DFT results

According to CCSD(T)//ωB97X-D3(BJ), the gas-phase dissociative ionization e⁻ + SbFBr → SbBr + F⁺ + 2 e⁻ (remark: not checked against measurements) has a thermochemical threshold at 0 K of 21.63 eV. At the ωB97M-V//ωB97X-D3(BJ) level, the appearance of I⁺ from gaseous SiFI3 under electron impact (co-products: SiFI2 + 2 e⁻) (remark: not checked against measurements) shows a thermochemical threshold at 0 K of 13.29 eV. At the CCSD(T)//ωB97X-D3(BJ) level, the ionizing electron–CH<sub>2</sub>FCHF collision in the gas phase that yields the CH<sub>2</sub>F cation, a neutral CHF fragment and 2 free electrons (parent molecule: 1,2-difluoroethyl radical) (remark: not checked against measurements) shows a thermochemical threshold at 0 K of 12.68 eV. At the ωB97M-V//ωB97X-D3(BJ) level, electron-impact dissociative attachment of GeH<sub>2</sub>(NH<sub>2</sub>) gas forming GeH(NH<sub>2</sub>) and H⁻ (remark: not checked against measurements) shows a thermochemical threshold at 0 K of 0.88 eV. According to B2GP-PLYP-D3(BJ)//ωB97X-D3(BJ), the reaction FeF<sub>2</sub>(CO)<sub>4</sub>(g) + e⁻ → FeF<sub>2</sub>(CO)<sub>3</sub>⁻(g) + CO⁺(g) + e⁻ (remark: not checked against measurements; a ground state's spin is unsure; spin-contaminated) has a thermochemical threshold at 0 K of 11.94 eV. At the CCSD(T)//ωB97X-D3(BJ) level, the gas-phase dissociative electron attachment e⁻ + Se(iPr) → Se⁻ + iPr (remark: not checked against measurements) shows a thermochemical threshold at 0 K of 0.57 eV. At the ωB97M-V//ωB97X-D3(BJ) level, the gas-phase dissociative electron attachment e⁻ + In(NHMe) → In⁻ + NHMe (remark: not checked against measurements; an atom's spin-orbit lowering may be too small) shows a thermochemical threshold at 0 K of 2.43 eV. At the B2GP-PLYP-D3(BJ)//ωB97X-D3(BJ) level, the gas-phase dissociative ionization e⁻ + HfI2 → HfI⁺ + I + 2 e⁻ (remark: not checked against measurements; includes a large, rough spin-orbit shift) shows a thermochemical threshold at 0 K of 10.68 eV. At the r2SCAN-D4//ωB97X-D3(BJ) level, the gas-phase ion-pair formation e⁻ + TeCl(NEtMe) → Te(NEtMe)⁺ + Cl⁻ + e⁻ (remark: not checked against measurements; a ground state's spin is unsure) shows a thermochemical threshold at 0 K of 6.47 eV. According to PBE0-D3(BJ)//ωB97X-D3(BJ), I⁺ fragment ion production via e⁻ + GaBr<sub>2</sub>I → GaBr<sub>2</sub> + I⁺ + 2e⁻ in the gas phase (remark: not checked against measurements) has a thermochemical threshold at 0 K of 13.20 eV. At the ωB97M-V//ωB97X-D3(BJ) level, the gas-phase dissociative ionization e⁻ + WCl(NH2) → WCl + NH2⁺ + 2 e⁻ (remark: not checked against measurements; a ground state's spin is unsure) shows a thermochemical threshold at 0 K of 15.30 eV. At the PBE0-D3(BJ)//ωB97X-D3(BJ) level, the polar dissociation of an isolated P(O)H molecule to PO⁺ and H⁻ by electron impact (remark: not checked against measurements) shows a thermochemical threshold at 0 K of 10.70 eV. At the CCSD(T)//ωB97X-D3(BJ) level, the gas-phase ion-pair formation e⁻ + ZnH(OMe) → ZnH⁻ + OCH3⁺ (rearranged) + e⁻ (remark: not checked against measurements) shows a thermochemical threshold at 0 K of 10.17 eV. According to r2SCAN-D4//ωB97X-D3(BJ), the gas-phase ion-pair formation e⁻ + Hthd → (CH3)3CC(O)CHC(OH)C(CH2)(CH3)2⁺ (rearranged) + H⁻ + e⁻ (parent molecule: 2,2,6,6-tetramethyl-3,5-heptanedione (enol)) (remark: not checked against measurements) has a thermochemical threshold at 0 K of 8.79 eV. At the PBE0-D3(BJ)//ωB97X-D3(BJ) level, the gas-phase dissociative electron attachment e⁻ + TiF2(NMe2) → TiF(NMe2) + F⁻ (remark: not checked against measurements) shows a thermochemical threshold at 0 K of 3.19 eV. According to ωB97M-V//ωB97X-D3(BJ), the gas-phase dissociative electron attachment e⁻ + TiCl(NMe2)2 → TiCl(NMe2) + NMe2⁻ (remark: not checked against measurements) has a thermochemical threshold at 0 K of 2.99 eV. At the B2GP-PLYP-D3(BJ)//ωB97X-D3(BJ) level, the gas-phase dissociative electron attachment e⁻ + NbO2(OH) → NbO(OH) + O⁻ (remark: not checked against measurements) shows a thermochemical threshold at 0 K of 5.56 eV. According to PBE0-D3(BJ)//ωB97X-D3(BJ), the gas-phase dissociative ionization e⁻ + MoCp(CO) → Mo(CO)⁺ + Cp + 2 e⁻ (remark: not checked against measurements; a ground state's spin is unsure) has a thermochemical threshold at 0 K of 10.44 eV. According to B2GP-PLYP-D3(BJ)//ωB97X-D3(BJ), electron-impact dissociative attachment of GeOF<sub>2</sub> gas forming GeF<sub>2</sub> and O⁻ (remark: not checked against measurements) has a thermochemical threshold at 0 K of 1.57 eV. According to PBE0-D3(BJ)//ωB97X-D3(BJ), the CF<sub>3</sub>⁺ + SF<sub>5</sub> + 2e⁻ fragmentation channel of gas-phase CF<sub>3</sub>SF<sub>5</sub> under electron impact (parent molecule: trifluoromethylsulfur pentafluoride) (remark: not checked against measurements) has a thermochemical threshold at 0 K of 11.61 eV. At the r2SCAN-D4//ωB97X-D3(BJ) level, electron-attachment-induced ligand dissociation of gaseous GaBr<sub>3</sub>(thf) into GaBr<sub>3</sub>⁻ and THF (thf: tetrahydrofuran) (remark: not checked against measurements) shows a thermochemical threshold at 0 K of -1.00 eV. According to CCSD(T)//ωB97X-D3(BJ), the gas-phase dissociative ionization e⁻ + CoCp(CO) → CoCp + CO⁺ + 2 e⁻ (remark: not checked against measurements; some of this molecule's thresholds have a large triples correction) has a thermochemical threshold at 0 K of 16.03 eV. According to B2GP-PLYP-D3(BJ)//ωB97X-D3(BJ), Cl atom elimination upon electron attachment to isolated SbCl<sub>3</sub>(NH<sub>3</sub>) yielding SbCl<sub>2</sub>(NH<sub>3</sub>)⁻ as fragments held weakly together (remark: not checked against measurements; a ground state's spin is unsure) has a thermochemical threshold at 0 K of 1.65 eV. At the ωB97M-V//ωB97X-D3(BJ) level, the gas-phase dissociative ionization e⁻ + Ir(MeCp)(C4H6) → Ir(MeCp) + 1,3-C4H6⁺ + 2 e⁻ (ligand: butadiene) (remark: not checked against measurements) shows a thermochemical threshold at 0 K of 13.48 eV. At the r2SCAN-D4//ωB97X-D3(BJ) level, Cl⁺ fragment ion production via e⁻ + SF<sub>2</sub>Cl → SF<sub>2</sub> + Cl⁺ + 2e⁻ in the gas phase (remark: not checked against measurements) shows a thermochemical threshold at 0 K of 14.61 eV. According to B2GP-PLYP-D3(BJ)//ωB97X-D3(BJ), the gas-phase dissociative ionization e⁻ + GaMe3(SMe2) → GaMe2(SMe2) + CH3⁺ + 2 e⁻ (remark: not checked against measurements) has a thermochemical threshold at 0 K of 13.01 eV. According to CCSD(T)//ωB97X-D3(BJ), the gas-phase dissociative ionization e⁻ + RuHF2 → RuHF⁺ + F + 2 e⁻ (remark: not checked against measurements) has a thermochemical threshold at 0 K of 13.77 eV. According to B2GP-PLYP-D3(BJ)//ωB97X-D3(BJ), the gas-phase dissociative electron attachment e⁻ + ZrF2Cl2 → ZrFCl2 + F⁻ (remark: not checked against measurements) has a thermochemical threshold at 0 K of 3.20 eV. According to B2GP-PLYP-D3(BJ)//ωB97X-D3(BJ), the gas-phase dissociative electron attachment e⁻ + ZrH(NHMe)3 → ZrH(NHMe)2⁻ + NHMe (remark: not checked against measurements) has a thermochemical threshold at 0 K of 3.92 eV. According to PBE0-D3(BJ)//ωB97X-D3(BJ), the ion-pair process e⁻ + IrCl(PF3)2 → [IrCl(PF3)]⁻ + [PF3]⁺ + e⁻ (gas phase) (remark: not checked against measurements; includes a large, rough spin-orbit shift) has a thermochemical threshold at 0 K of 10.53 eV. According to ωB97M-V//ωB97X-D3(BJ), the gas-phase ion-pair formation e⁻ + NiCl2(py) → NiCl(py)⁺ + Cl⁻ + e⁻ (py: pyridine) (remark: not checked against measurements) has a thermochemical threshold at 0 K of 7.12 eV. At the ωB97M-V//ωB97X-D3(BJ) level, the ionizing electron–Ni(PF<sub>3</sub>)<sub>3</sub> collision in the gas phase that yields the Ni(PF<sub>3</sub>)<sub>2</sub> cation, a neutral PF<sub>3</sub> fragment and 2 free electrons (remark: not checked against measurements; the double hybrid and the other functionals disagree) shows a thermochemical threshold at 0 K of 8.63 eV.